Relaxed structures from a DFT study of Al(CH3)3 adsorbed on Al-terminated Al3Ti(110) precovered with 8.6 Br per nm²

They can include metastable forms and reference structures, such as a clean host or a free molecule. Learned potentials proposed many of the starting structures, and made any amorphous part.

A slab (Al67Br12C3H9Ti18), relaxed in rev-vdW-DF2 with the first 48 atoms held:
109
Lattice="10.842 0 0 -2.7105 12.9145 0 0 0 27.5" pbc="T T F"
Al 1.355 2.152 6
Al 4.066 2.152 6
Al 6.776 2.152 6
Al 9.487 2.152 6
Al -1.355 6.457 6
Al 1.355 6.457 6
Al 4.066 6.457 6
Al 6.776 6.457 6
Al -1.355 10.762 6
Al 1.355 10.762 6
Al 4.066 10.762 6
Al 6.776 10.762 6
Al 0 0 7.355
Ti 2.711 0 7.355
Al 5.421 0 7.355
Ti 8.132 0 7.355
Ti 0 4.305 7.355
Al 2.71 4.305 7.355
Ti 5.421 4.305 7.355
Al 8.132 4.305 7.355
Al 0 8.61 7.355
Ti 2.711 8.61 7.355
Al 5.421 8.61 7.355
Ti 8.131 8.61 7.355
Al 1.355 2.152 8.71
Al 4.066 2.152 8.71
Al 6.776 2.152 8.71
Al 9.487 2.152 8.71
Al -1.355 6.457 8.71
Al 1.355 6.457 8.71
Al 4.066 6.457 8.71
Al 6.776 6.457 8.71
Al -1.355 10.762 8.71
Al 1.355 10.762 8.71
Al 4.066 10.762 8.71
Al 6.776 10.762 8.71
Ti 0 0 10.066
Al 2.711 0 10.066
Ti 5.421 0 10.066
Al 8.132 0 10.066
Al 0 4.305 10.066
Ti 2.71 4.305 10.066
Al 5.421 4.305 10.066
Ti 8.132 4.305 10.066
Ti 0 8.61 10.066
Al 2.711 8.61 10.066
Ti 5.421 8.61 10.066
Al 8.131 8.61 10.066
Al 9.475 2.123 11.427
Al 1.36 2.158 11.373
Al 4.091 2.16 11.383
Al -1.347 6.441 11.393
Al 6.77 6.439 11.414
Al 1.367 6.497 11.381
Al 6.78 10.737 11.373
Al 1.331 10.809 11.42
Al 4.048 10.774 11.354
Al 6.78 2.142 11.536
Al 4.056 6.468 11.549
Al -1.38 10.761 11.544
Ti 8.097 8.587 12.746
Ti 2.678 8.689 12.739
Ti 5.489 12.871 12.744
Ti 2.754 0.021 12.772
Al 0.032 0.101 12.81
Ti -0.009 4.294 12.8
Ti 5.425 4.308 12.816
Al 5.426 8.646 12.845
Al 2.737 12.847 12.798
Al 2.693 4.324 12.858
Al 8.123 4.3 12.935
Al -0.012 8.609 12.899
Al 1.397 6.451 13.954
Al 9.335 6.569 13.997
Al 4.222 10.787 14.034
Al 6.989 10.818 14.032
Al 1.493 2.149 14.079
Al 4.171 2.117 14.051
Al 6.618 6.469 14.127
Al 9.683 2.273 14.164
Al 1.506 10.651 14.197
Al 4.184 5.21 14.946
Al 6.442 3.288 15.069
Br 7.916 0.985 15.184
Br -0.286 11.887 15.183
Br 3.048 7.636 15.275
Al 8.244 8.877 15.495
Br -0.068 5.465 15.709
Br 3.148 11.003 16.243
Br 0.426 1.872 16.276
Br 4.798 1.646 16.363
Br 6.502 7.388 16.516
Br 7.123 10.98 16.499
Br 7.68 4.044 16.928
Br -0.812 8.749 16.983
Br 3.526 4.822 17.125
H 7.159 0.347 18.228
H 8.924 0.609 18.201
C 8.011 0.746 18.802
H -0.628 3.454 19.202
Al 7.759 2.612 19.408
H 5.161 2.736 19.438
H 8.12 0.095 19.688
C 9.37 3.651 19.884
H 9.193 4.738 19.895
C 5.978 3.179 20.029
H 5.851 4.273 20.006
H 9.715 3.378 20.897
H 5.819 2.863 21.075

A slab (Al67Br12C3H9Ti18), relaxed in rev-vdW-DF2 with the first 48 atoms held:
109
Lattice="10.842 0 0 -2.7105 12.9145 0 0 0 27.5" pbc="T T F"
Al 1.355 2.152 6
Al 4.066 2.152 6
Al 6.776 2.152 6
Al 9.487 2.152 6
Al -1.355 6.457 6
Al 1.355 6.457 6
Al 4.066 6.457 6
Al 6.776 6.457 6
Al -1.355 10.762 6
Al 1.355 10.762 6
Al 4.066 10.762 6
Al 6.776 10.762 6
Al 0 0 7.355
Ti 2.711 0 7.355
Al 5.421 0 7.355
Ti 8.132 0 7.355
Ti 0 4.305 7.355
Al 2.71 4.305 7.355
Ti 5.421 4.305 7.355
Al 8.132 4.305 7.355
Al 0 8.61 7.355
Ti 2.711 8.61 7.355
Al 5.421 8.61 7.355
Ti 8.131 8.61 7.355
Al 1.355 2.152 8.71
Al 4.066 2.152 8.71
Al 6.776 2.152 8.71
Al 9.487 2.152 8.71
Al -1.355 6.457 8.71
Al 1.355 6.457 8.71
Al 4.066 6.457 8.71
Al 6.776 6.457 8.71
Al -1.355 10.762 8.71
Al 1.355 10.762 8.71
Al 4.066 10.762 8.71
Al 6.776 10.762 8.71
Ti 0 0 10.066
Al 2.711 0 10.066
Ti 5.421 0 10.066
Al 8.132 0 10.066
Al 0 4.305 10.066
Ti 2.71 4.305 10.066
Al 5.421 4.305 10.066
Ti 8.132 4.305 10.066
Ti 0 8.61 10.066
Al 2.711 8.61 10.066
Ti 5.421 8.61 10.066
Al 8.131 8.61 10.066
Al 4.071 2.15 11.372
Al 9.48 2.16 11.418
Al -1.342 6.464 11.399
Al 1.367 6.479 11.367
Al 4.043 6.489 11.388
Al 6.755 6.472 11.366
Al -1.359 10.699 11.416
Al 1.353 10.729 11.387
Al 4.08 10.763 11.405
Al 6.763 10.749 11.529
Al 1.362 2.14 11.559
Al 6.777 2.171 11.552
Ti -0.006 4.322 12.701
Ti 5.372 4.35 12.748
Ti 8.152 8.565 12.743
Ti 8.155 0.028 12.842
Al 2.707 4.334 12.815
Al 5.41 8.533 12.817
Ti 2.721 8.609 12.801
Ti 0.022 12.856 12.767
Al 5.441 0.041 12.926
Al 8.131 4.377 12.851
Al 0.004 8.612 12.861
Al 8.124 12.811 12.883
Al 3.919 2.171 13.914
Al 1.219 6.361 13.965
Al 9.524 2.273 14.096
Al 4.162 6.401 14.084
Al 6.811 6.468 14.068
Al 4.179 10.746 14.092
Al -1.184 10.815 14.133
Al 1.487 10.779 14.09
Al 9.46 6.445 14.16
Al 1.053 3.534 14.945
Al 7.1 1.072 15.122
Al 6.494 11.937 15.091
Br 7.868 9.578 15.189
Br 2.299 1.1 15.323
Br 5.537 3.29 15.274
Br 2.552 7.57 15.631
Br 0.343 10.466 16.245
Br 5.965 6.62 16.311
Br 8.689 2.765 16.373
Br 4.782 10.223 16.375
Br -1.059 6.579 16.509
Br 5.858 0.344 16.953
Br 1.795 4.127 17.038
Br 7.655 12.571 16.994
H 7.099 8.764 18.358
H 8.547 9.803 18.396
H 0.663 8.468 18.928
C 8.019 8.992 18.922
H 7.396 5.492 19.032
Al 9.148 7.404 19.222
H 8.991 4.819 19.447
H 0.824 6.745 19.357
C 0.238 7.659 19.546
C 8.308 5.665 19.625
H 7.694 9.412 19.891
H 0.417 7.94 20.599
H 8.01 5.616 20.687

A slab (Al67Br12C3H9Ti18), relaxed in rev-vdW-DF2 with the first 48 atoms held:
109
Lattice="10.842 0 0 -2.7105 12.9145 0 0 0 27.5" pbc="T T F"
Al 1.355 2.152 6
Al 4.066 2.152 6
Al 6.776 2.152 6
Al 9.487 2.152 6
Al -1.355 6.457 6
Al 1.355 6.457 6
Al 4.066 6.457 6
Al 6.776 6.457 6
Al -1.355 10.762 6
Al 1.355 10.762 6
Al 4.066 10.762 6
Al 6.776 10.762 6
Al 0 0 7.355
Ti 2.711 0 7.355
Al 5.421 0 7.355
Ti 8.132 0 7.355
Ti 0 4.305 7.355
Al 2.71 4.305 7.355
Ti 5.421 4.305 7.355
Al 8.132 4.305 7.355
Al 0 8.61 7.355
Ti 2.711 8.61 7.355
Al 5.421 8.61 7.355
Ti 8.131 8.61 7.355
Al 1.355 2.152 8.71
Al 4.066 2.152 8.71
Al 6.776 2.152 8.71
Al 9.487 2.152 8.71
Al -1.355 6.457 8.71
Al 1.355 6.457 8.71
Al 4.066 6.457 8.71
Al 6.776 6.457 8.71
Al -1.355 10.762 8.71
Al 1.355 10.762 8.71
Al 4.066 10.762 8.71
Al 6.776 10.762 8.71
Ti 0 0 10.066
Al 2.711 0 10.066
Ti 5.421 0 10.066
Al 8.132 0 10.066
Al 0 4.305 10.066
Ti 2.71 4.305 10.066
Al 5.421 4.305 10.066
Ti 8.132 4.305 10.066
Ti 0 8.61 10.066
Al 2.711 8.61 10.066
Ti 5.421 8.61 10.066
Al 8.131 8.61 10.066
Al 4.071 2.151 11.372
Al 9.479 2.16 11.418
Al -1.342 6.464 11.397
Al 1.367 6.479 11.368
Al 4.043 6.489 11.386
Al 6.756 6.472 11.369
Al -1.358 10.699 11.416
Al 1.353 10.729 11.386
Al 4.081 10.763 11.405
Al 6.763 10.749 11.53
Al 1.362 2.141 11.558
Al 6.777 2.171 11.553
Ti -0.006 4.322 12.701
Ti 5.372 4.351 12.749
Ti 8.153 8.565 12.744
Ti 8.155 0.028 12.841
Al 2.706 4.333 12.815
Al 5.411 8.533 12.819
Ti 2.722 8.609 12.801
Ti 0.023 12.856 12.767
Al 5.442 0.041 12.926
Al 8.13 4.38 12.852
Al 0.006 8.611 12.861
Al 8.125 12.812 12.883
Al 3.922 2.17 13.914
Al 1.22 6.361 13.967
Al 9.523 2.274 14.096
Al 4.159 6.4 14.076
Al 6.808 6.47 14.078
Al 4.181 10.746 14.092
Al -1.184 10.816 14.132
Al 1.488 10.778 14.089
Al 9.461 6.449 14.156
Al 1.053 3.534 14.945
Al 7.099 1.073 15.121
Al 6.495 11.938 15.091
Br 7.871 9.579 15.19
Br 2.3 1.1 15.321
Br 5.536 3.292 15.275
Br 2.562 7.564 15.634
Br 0.344 10.467 16.241
Br 5.995 6.62 16.329
Br 8.688 2.765 16.373
Br 4.785 10.222 16.374
Br -1.053 6.565 16.505
Br 5.857 0.343 16.951
Br 1.799 4.123 17.038
Br 7.655 12.574 16.994
H 7.226 8.786 18.385
H 8.651 9.856 18.377
H 0.806 8.562 18.809
C 8.152 9.041 18.926
H 7.575 5.55 19.151
H 0.999 6.841 19.233
Al -1.526 7.477 19.219
C 0.418 7.752 19.449
H 9.192 4.896 19.511
C 8.512 5.742 19.7
H 7.839 9.467 19.896
H 0.646 8.037 20.491
H 8.261 5.715 20.775

A slab (Al66Br12Ti18), relaxed in rev-vdW-DF2 with the first 48 atoms held:
96
Lattice="10.842 0 0 -2.7105 12.9145 0 0 0 27.5" pbc="T T F"
Al 1.355 2.152 6
Al 4.066 2.152 6
Al 6.776 2.152 6
Al 9.487 2.152 6
Al -1.355 6.457 6
Al 1.355 6.457 6
Al 4.066 6.457 6
Al 6.776 6.457 6
Al -1.355 10.762 6
Al 1.355 10.762 6
Al 4.066 10.762 6
Al 6.776 10.762 6
Al 0 0 7.355
Ti 2.711 0 7.355
Al 5.421 0 7.355
Ti 8.132 0 7.355
Ti 0 4.305 7.355
Al 2.71 4.305 7.355
Ti 5.421 4.305 7.355
Al 8.132 4.305 7.355
Al 0 8.61 7.355
Ti 2.711 8.61 7.355
Al 5.421 8.61 7.355
Ti 8.131 8.61 7.355
Al 1.355 2.152 8.71
Al 4.066 2.152 8.71
Al 6.776 2.152 8.71
Al 9.487 2.152 8.71
Al -1.355 6.457 8.71
Al 1.355 6.457 8.71
Al 4.066 6.457 8.71
Al 6.776 6.457 8.71
Al -1.355 10.762 8.71
Al 1.355 10.762 8.71
Al 4.066 10.762 8.71
Al 6.776 10.762 8.71
Ti 0 0 10.066
Al 2.711 0 10.066
Ti 5.421 0 10.066
Al 8.132 0 10.066
Al 0 4.305 10.066
Ti 2.71 4.305 10.066
Al 5.421 4.305 10.066
Ti 8.132 4.305 10.066
Ti 0 8.61 10.066
Al 2.711 8.61 10.066
Ti 5.421 8.61 10.066
Al 8.131 8.61 10.066
Al 4.073 2.151 11.371
Al 9.482 2.159 11.415
Al -1.342 6.465 11.414
Al 1.367 6.479 11.364
Al 4.043 6.489 11.39
Al 6.755 6.473 11.364
Al -1.36 10.7 11.414
Al 1.351 10.728 11.385
Al 4.079 10.764 11.404
Al 6.762 10.749 11.53
Al 1.364 2.14 11.559
Al 6.779 2.172 11.553
Ti -0.005 4.32 12.699
Ti 5.373 4.351 12.747
Ti 8.151 8.566 12.742
Ti 8.156 0.028 12.841
Al 2.708 4.337 12.815
Al 5.409 8.533 12.815
Ti 2.721 8.61 12.8
Ti 0.024 12.857 12.766
Al 5.442 0.043 12.926
Al 8.132 4.383 12.852
Al 0.003 8.61 12.861
Al 8.127 12.811 12.881
Al 3.913 2.174 13.912
Al 1.217 6.36 13.956
Al 9.521 2.273 14.088
Al 4.166 6.402 14.091
Al 6.818 6.471 14.061
Al 4.181 10.745 14.089
Al -1.18 10.813 14.127
Al 1.49 10.782 14.086
Al 9.47 6.43 14.213
Al 1.047 3.537 14.94
Al 7.103 1.069 15.119
Al 6.499 11.939 15.087
Br 7.86 9.59 15.185
Br 2.291 1.105 15.325
Br 5.541 3.286 15.269
Br 2.537 7.577 15.621
Br 0.344 10.48 16.242
Br 5.933 6.629 16.298
Br 8.701 2.75 16.377
Br 4.766 10.219 16.375
Br -1.147 6.641 16.537
Br 5.861 0.35 16.956
Br 1.777 4.14 17.034
Br 7.644 12.543 17.016
